| formula | space group | system | method | remark | result | lab value |
|---|---|---|---|---|---|---|
| monoclinic TiTaWVC<sub>2</sub> | No. 6 | uniaxial strain ε = +2.25% along [100] | DFT (r2SCAN) | - | density of states within about 0.4 eV of the Fermi level 0.415 states/eV per atom; energy relative to the unstrained cell 7.398 meV/atom; uniaxial stress, positive in tension 8.507 GPa | - |
| Mn2SeTe | R3m | no spin | LAK | doubtful | density of states within about 0.4 eV of the Fermi level 1.226 states/eV per atom | - |
| monoclinic FeCl<sub>2</sub> | No. 12 | - | rev-vdW-DF2 | not the ground state; doubtful | density of states within about 0.4 eV of the Fermi level 0.932 states/eV per atom | - |
| trigonal W<sub>3</sub>VS<sub>4</sub>Te<sub>4</sub> | No. 156 | - | DFT (LDA) | - | density of states within about 0.4 eV of the Fermi level 0.228 states/eV per atom; spin polarisation near the Fermi level -19.73 %; largest spin moment on one atom 0.569 μB | - |
| monoclinic ZrNbO<sub>4</sub> | No. 12 | - | DFT (r2SCAN) | - | density of states within about 0.4 eV of the Fermi level 0.132 states/eV per atom | - |
| Na2LiTe3 | Cmcm | - | DFT (PBEsol) | - | density of states within about 0.4 eV of the Fermi level 0.346 states/eV per atom | - |
| monoclinic Si<sub>3</sub>C<sub>2</sub>Ge | No. 8 | - | DFT (PBEsol) | - | density of states within about 0.4 eV of the Fermi level 0.175 states/eV per atom | - |
| Co3S4 | Fd-3m | -0.8% uniaxial strain along [001] | DFT (PBE) | - | density of states within about 0.4 eV of the Fermi level 0.659 states/eV per atom; energy relative to the unstrained cell 0.367 meV/atom; uniaxial stress, positive in tension -1.015 GPa | - |
| monoclinic RhBi<sub>2</sub> | No. 14 | +1.5% isotropic strain within the (001) plane | DFT (PBEsol) | - | density of states within about 0.4 eV of the Fermi level 0.377 states/eV per atom; energy relative to the unstrained cell 6.018 meV/atom; mean in-plane stress, positive in tension 2.644 GPa | - |
| Co3Pt3Al2 | Fmmm | spins ferromagnetic | DFT (PBE) | - | density of states within about 0.4 eV of the Fermi level 1.045 states/eV per atom; spin polarisation near the Fermi level -66.45 %; largest spin moment on one atom 1.542 μB | - |
| monoclinic Sn<sub>2</sub>GeSi<sub>3</sub>As<sub>8</sub> | No. 6 | - | DFT (PBE) | - | density of states within about 0.4 eV of the Fermi level 0.271 states/eV per atom | - |
| cubic NiSe<sub>2</sub> | No. 205 | - | DFT (PBE) | - | density of states within about 0.4 eV of the Fermi level 0.603 states/eV per atom | - |
| Cu3Au-type MnZn<sub>3</sub> | - | FM spin arrangement | DFT (PBEsol) | - | density of states within about 0.4 eV of the Fermi level 0.552 states/eV per atom; spin polarisation near the Fermi level -27.53 %; largest spin moment on one atom 2.839 μB | MnZn3 (α): ordered moment = 2.5 μB (for Mn, neutron diffraction) |
| cubic Ca<sub>3</sub>Au<sub>8</sub> | No. 229 | - | DFT (PBEsol) | - | density of states within about 0.4 eV of the Fermi level 0.411 states/eV per atom | - |
| trigonal HgS | No. 152 | - | DFT (r2SCAN) | doubtful | density of states within about 0.4 eV of the Fermi level 0.250 states/eV per atom | - |
| trigonal TaMo<sub>5</sub>N<sub>6</sub> | No. 156 | - | DFT (r2SCAN) | - | density of states within about 0.4 eV of the Fermi level 0.680 states/eV per atom | - |
| trigonal VW<sub>2</sub>MoSe<sub>8</sub> | No. 156 | - | PBE+D3(BJ) | - | density of states within about 0.4 eV of the Fermi level 0.175 states/eV per atom; spin polarisation near the Fermi level -21.80 %; largest spin moment on one atom 0.825 μB | - |
| orthorhombic VW<sub>3</sub>Si<sub>8</sub> | No. 71 | - | DFT (PBEsol) | doubtful: the average over energy may be far from the value at the Fermi level itself, and can even change the other way | density of states within about 0.4 eV of the Fermi level 0.246 states/eV per atom | - |
| monoclinic Hf<sub>3</sub>VS<sub>8</sub> | No. 10 | - | DFT (LDA) | - | density of states within about 0.4 eV of the Fermi level 0.321 states/eV per atom; spin polarisation near the Fermi level 61.62 %; largest spin moment on one atom 0.972 μB | - |
| hexagonal LuLaRu<sub>6</sub>Ge<sub>4</sub> | No. 191 | at 3 GPa | DFT (LDA) | - | density of states within about 0.4 eV of the Fermi level 0.877 states/eV per atom | - |
| Ti4GeSi7 | C2 | -2.4% uniaxial strain along [010] | DFT (LDA) | - | density of states within about 0.4 eV of the Fermi level 0.347 states/eV per atom | - |
| trigonal W<sub>3</sub>VS<sub>7</sub>Se | No. 156 | - | r2SCAN+rVV10 | - | density of states within about 0.4 eV of the Fermi level 0.121 states/eV per atom; spin polarisation near the Fermi level -38.83 %; largest spin moment on one atom 0.953 μB | - |
| monoclinic Nb<sub>2</sub>Mo<sub>2</sub>Se<sub>7</sub>Te | No. 6 | - | GFN1-xTB (tight binding) | doubtful: it relaxed to a cell whose proportions differ from the given one's by over 8% | density of states within about 0.4 eV of the Fermi level 0.546 states/eV per atom; shear modulus (Hill average) 17.71 GPa; Young's modulus (Hill average) 48.05 GPa; Poisson's ratio (Hill average) 0.357 | - |
| Pd3Ni4 | R3m | spins alternating (11-20) planes | DFT (LDA) | doubtful | density of states within about 0.4 eV of the Fermi level 1.938 states/eV per atom | - |